{"compound": "5-layer stack of H-MoTe2 in AbA BcB AbA BcB AbA stacking", "system": "stacking listed bottom to top, anions in uppercase", "method": "optB86b-vdW", "remark": "not checked against measurements", "VBM relative to the vacuum level above [eV]": -4.928, "conduction-band minimum (CBM) measured from the upper-surface vacuum level [eV]": -4.084}
{"compound": "reaction Ti(C6H6)* → Ti(cyclo[CCHCHCHCHCH])* + H* on Si-terminated C54-TiSi2(111)", "method": "rev-vdW-DF2", "remark": "this method missed its lab check; the barrier may be too low, as DFT didn't follow the whole path", "activation energy from the adsorbed reactant [eV]": 1.84}
{"compound": "tetragonal (P42/nmc) Hf0.5Zr0.5O2 with Mg on 3.12% of the cation sites and compensating vacancies on 1.56% of the O sites", "system": "clamped to the polar phase's (111) plane at -3% biaxial strain, in its own lowest orientation, one quasi-random Zr16Hf15MgO63 cell", "method": "DFT-r2SCAN", "remark": "not checked against measurements; the tetragonal cell is distorted, and is tetragonal only on average", "computed band gap (counting any defect levels) [eV]": 4.23}
{"compound": "amorphous WO₃ with an OH density of 4.1 nm⁻², as a model of native W oxide", "system": "MoO2Cl2 adsorbed on a full inhibitor layer of acetic acid (bound by AcOH + OH* → C2H3O2* + H2O; 3.4 per nm²), less one molecule per cell,, A = 1.46 nm², P = 10 Pa", "method": "transition-state theory on optB88-vdW//r²SCAN+rVV10", "remark": "not checked against measurements; one patch of a glass that a learned potential made; with estimated vibrations", "log10 θeq of the intact molecule at 400 °C, neglecting reactions": -7.3}
{"compound": "monoclinic hafnia", "system": "Hg dopant on a Hf site (Hg_Hf), total magnetic moment 1 μB for q = -1 and 0 μB for q = -2", "method": "DD-r²SCAN", "remark": "the host also self-traps holes; such values missed their lab check", "PL band width W(0 K) for hole capture by the -2 state [eV]": 0.40}
{"compound": "dimerized Ge(100)-(2×1), θ(H) = 1 ML, one H on every dimer atom", "system": "reaction Ge-H* + ZnEt2 → Ge-ZnEt* + C2H6 (ligand exchange on a hydrogen-ended surface), 1.28 nm² slab cell", "method": "ωB97M-V//r²SCAN+rVV10 with a CCSD(T) cluster correction", "remark": "not checked against measurements", "activation energy from the adsorbed state [eV]": 1.37, "transition-state energy relative to the separated reactants [eV]": 0.74, "energy barrier of the reverse surface reaction, from adsorbed products [eV]": 2.29, "overall energy barrier including desorption (largest rise from any state to a later one) [eV]": 1.37}
{"compound": "the reaction HiPr-amd* → iPr-amd* + H* on Si-terminated CoSi2(111)", "system": "HiPr-amd: N,N'-diisopropylacetamidine, iPr-amd: N,N'-diisopropylacetamidinate", "method": "harmonic transition-state theory on r²SCAN+rVV10//rev-vdW-DF2", "remark": "the same calculation in rev-vdW-DF2 missed its lab check on barriers; the barrier may be too low, as DFT didn't follow the whole path", "log10(k1/s⁻¹), forward step, T = 200 °C": 5.4, "log10(k1/s⁻¹), forward step, T = 300 °C": 6.7, "log10(k1/s⁻¹), forward step, T = 400 °C": 7.7, "log10 of the backward rate constant in site⁻¹ s⁻¹ at 300 °C and unit coverages": 2.4, "log10 of the probability of reaction per surface impingement from the gas at 300 °C": 0.0}
{"compound": "α-quartz silicon dioxide", "space_group": "P3₂21, No. 154", "system": "H at an interstitial site neighboring a vacant O site (Hᵢ–Va_O), charge -1, C1 symmetry, local vibrational mode: the highest of 2, mainly a stretch of Si-H", "method": "HSE06 at r²SCAN's lattice", "harmonic frequency [cm^-1]": 1998}
{"compound": "argutite (germania)", "system": "Cu dopant on a Ge site (Cu_Ge), minimum-energy configuration at every charge state", "method": "DFT-HSE06", "remark": "the supercell may bias an open shell's anisotropy; not checked against measurements", "lowest eigenvalue of the elastic dipole tensor in charge state 0 (positive for lattice expansion) [eV]": 2.7, "intermediate principal elastic dipole component, charge 0 (sign convention: positive = expansive) [eV]": 5.1, "largest principal value of the elastic dipole tensor in charge state 0 (positive for lattice expansion) [eV]": 7.7}
{"compound": "(10-10)-plane 180° domain wall of wz-Al₀.₈₃₃Sc₀.₀₈₃B₀.₀₈₃N", "system": "zigzag inversion domain wall IDB*, one random distribution of the alloying elements, 216 sites in the model", "method": "r²SCAN+rVV10", "monodomain lattice parameter a [angstrom]": 3.115, "single-domain lattice constant c [angstrom]": 4.917}
{"compound": "CH overlayer on Rh(111)", "system": "simulation cell of 1.01 nm² in the surface plane", "method": "RPBE//rev-vdW-DF2", "mean formation energy per adsorbate at 1.0 per nm², against CH₄(g) and H₂(g) [eV]": 1.02, "mean formation energy per adsorbate at 4.0 per nm², against CH₄(g) and H₂(g) [eV]": 1.06, "mean formation energy per adsorbate at 6.0 per nm², against CH₄(g) and H₂(g) [eV]": 1.10, "mean formation energy per adsorbate at 7.9 per nm², against CH₄(g) and H₂(g) [eV]": 1.15, "mean formation energy per adsorbate at 9.9 per nm², against CH₄(g) and H₂(g) [eV]": 1.31, "mean formation energy per adsorbate at 11.9 per nm², against CH₄(g) and H₂(g) [eV]": 1.45}
{"compound": "amorphous Si₃N₄ surface with 4.3 NH₂ nm⁻² and 4.3 NH nm⁻²", "system": "reaction N-H* + MoCp2H2 → N-MoH2(C5H5)* + CpH (MoCp2H2 = bis(cyclopentadienyl)dihydridomolybdenum), lateral cell area: 1.16 nm²", "method": "HSE06-D3(BJ)//r²SCAN+rVV10", "remark": "not checked against measurements; its edge-sharing tetrahedra may be unusually reactive; one patch of a glass that a learned potential made; the slab has a lower form", "reaction energy from the separated reactants to the adsorbed products [eV]": 0.56, "overall energy change of reaction from isolated reactants to isolated products [eV]": 1.70, "reaction energy from the separated reactants to the separated products, with the surface annealed [eV]": 1.21, "desorption energy of the gaseous by-product [eV]": 1.14}
{"compound": "polar orthorhombic (Pca21) ZrO2 with Si on 6.25% of the cation sites", "system": "clamped to the polar phase's (001) plane at +1% biaxial strain, in its own lowest orientation, one quasi-random Zr30Si2O64 cell", "method": "DFT-PBEsol", "remark": "not checked against measurements; the best-oriented polar phase is strongly distorted", "energy difference with respect to the film in the monoclinic phase [meV per formula unit]": 43.8}
{"compound": "fluorine substituting for oxygen in amorphous indium gallium oxide with In:Ga = 1:2", "system": "where the host O had one 1.84 Å bond to Ga and two bonds to In of 2.11 and 2.19 Å", "method": "HSE06 (relaxed in HSE06)", "remark": "a learned potential made the glass; not checked against measurements; one site in one model", "(+/−) transition level below the conduction band [eV]": -0.21}
{"compound": "In-Zn-O in the amorphous phase (In:Zn at. ratio 1:3)", "system": "O atom (bonded to 2 In and 2 Zn; 3.13 Å from the defect) at an O vacancy (charge +2; the missing O was bonded to 4 In; nearest metals In at 2.2 Å, In at 2.5 Å, In at 2.6 Å, In at 2.6 Å and Zn at 2.9 Å)", "method": "DFT-r2SCAN", "remark": "such values missed their lab check; a learned potential made the glass", "C_Q (e²qQ/h) of ¹⁷O [MHz]": 2.67, "quadrupolar asymmetry parameter ηQ": 0.74}
{"compound": "S substituting for Ru at the Σ5 (210)[001] symmetric tilt grain boundary in CsCl-type RuAl", "system": "0.84 solute atoms per nm²", "method": "PBEsol + Landauer transport", "remark": "the same calculation in r2SCAN missed its lab check on pure metals' clean boundaries; may not be converged", "solute contribution to the specific grain boundary resistance [fΩ m²]": 0.17, "resistance-area product [fΩ m²]": 1.87, "average electron reflection coefficient [%]": 71.4, "Landauer G/A [×10¹⁵ S/m²]": 0.3819}